MoNbTiZn [P4mm, No. 99] | LDA (remark: doubtful: it includes the strain energy of another functional's geometry) | ΔH_f: -0.15 eV/atom
Lu2O4Sr [Cmcm, No. 63], neutral Kr at an interstitial site, supercell size: 28 atoms, reference: pure elements | HSE06 (remark: doubtful: it includes the strain energy of another functional's geometry) | ΔE_f: 7.74 eV
Ti3MoRh2 [P4/mmm], Zr substituting for Ti (8-fold site), 1 in 12 | r2SCAN | DOS within ~0.4 eV of E_F: 0.696 states/eV per atom
Cd4LuNi16Y3 [P-43m, No. 215] | BEEF-vdW | ΔH_f: -0.36 eV/atom
Sr2CuFeO3S [P4/nmm], (100) surface, 5.8 Å film | r2SCAN | DOS within ~0.2 eV of E_F: 0.078 states/eV per atom | degree of spin polarisation around E_F: -57.29 % | maximum atom-resolved spin moment: 3.898 μ_B
LaSc3Al8 [P3m1], Hf substituting for Sc (next to 12 Al, 1 La and 3 Sc), 1 in 9 | r2SCAN | energy of substitution: 0.20 eV
Ga2La5Sn [I4/mcm, No. 140], neutral Sn antisite on the La site (6-fold site), 32 atoms per supercell | HSE06 | DOS within ~0.4 eV of E_F: 0.650 states/eV per atom
Ag5Cu3 [P4/mmm, No. 123], Pb atom occupying an Ag lattice site (site 2 of 3), 1/20 substitution | HSE06 (remark: doubtful: it includes the strain energy of another functional's geometry) | energy of substitution: 0.23 eV
Ti2W2AlC3 [P63mc], Ta substituting for Ti (6-fold site), 25% Ta | rMS-RPBEl | DOS within ~0.4 eV of E_F: 0.335 states/eV per atom
TaPt4Zn3 [P4/mmm] | r2SCAN | DOS within ~0.4 eV of E_F: 0.333 states/eV per atom
VPt3Se6Te2 [P-3m1] | PBEsol+DMFT | maximum long-time d-shell magnetic moment in the paramagnetic phase: 1.979 μ_B | largest instantaneous d-shell magnetic moment: 2.430 μ_B
FeMn3, (0001)-cut slab, ~12 Å thick ({0001} of the parent hexagonal lattice) | r2SCAN | work function φ: 5.03 eV
MgPt2Sc2 [P4/mbm, No. 127], (100) face, 14.9-Å-thick slab | PET-OMAD-S (machine-learned potential) | E_surf: 1.52 J/m²
InPdTi6 [Pm-3, No. 200], neutral In monovacancy, 32 atoms per supercell | r2SCAN | DOS within ~0.4 eV of E_F: 1.266 states/eV per atom
PbS2 [Pa-3, No. 205] | HSE12 | theoretical minimum direct band gap: 2.138 eV
BiCu6O8 [Fm-3m, No. 225], neutral Cu self-interstitial, supercell size: 30 atoms, reference: pure elements | LDA (remark: doubtful: it includes the strain energy of another functional's geometry) | ΔE_f: 1.85 eV
ordered InTe0.5S0.5 [Pmn21, No. 31] | AM05 (remark: doubtful: the k-points may have missed a band edge, or a crossing of bands) | theoretical VBM–CBM gap: 0.72 eV
LaAg2Al2 [I4/mmm] | HSE12s | DOS within ~0.2 eV of E_F: 0.481 states/eV per atom
GeO6SiSn2 [C2/m, No. 12] | HSE06+D3(BJ) (remark: doubtful: it includes the strain energy of another functional's geometry) | SnGeO3–SnSiO3 mixing energy (Cmcm endmembers as reference): 12.51 meV atom⁻¹
zircon-type LuO4V | PBEsol+DMFT | maximum long-time d-shell magnetic moment in the paramagnetic phase: 0.034 μ_B | largest instantaneous d-shell magnetic moment: 1.476 μ_B
Mo6TaTi2 [C2/m, No. 12], (100) face, 7.7-Å-thick slab | HISS | theoretical VBM–CBM gap: 0.00 eV
Y2Ni2Te [P-6m2] | r2SCAN | DOS within ~0.4 eV of E_F: 0.828 states/eV per atom
InPd4Y5 [P4/mmm, No. 123] | PBEsol | ΔH_f: -0.81 eV/atom
AlRh2Ti [I4/mmm, No. 139], neutral Ti monovacancy, supercell size: 32 atoms, reference: pure elements | r2SCAN+SOC (remark: doubtful: it includes the strain energy of another functional's geometry) | ΔE_f: 3.00 eV